First-principles data

GGA-PBE gives NbW2O8 (space group Amm2) a formation energy from the elements of -2.28 eV/atom.
GGA-PBEsol gives MgSe2O5 (space group Pbcn) a formation energy from the elements of -1.42 eV/atom.